Crystal & Case & Method & Remark & Ground-state Bader charge of Ge [e] & q_Bader(Ge) with the core hole (hole charge included) [e] \\
\hline
bare Ge(100) in the p(2×2) buckled-dimer reconstruction & surface Ge atom (bonded to 3 Ge, and to Al of the adsorbate; 0.3 Å below the adsorbate-free surface's top heavy atom; one of 2 alike) beside the adsorbed product of the step AlMe2* → AlMe* + Me* (earlier: AlMe3 monomer dissociates at its bond to Me), at a coverage of 0.78/nm² & r2SCAN on r2SCAN+rVV10 geometries & the product may have lower forms & -0.54 & -0.78 \\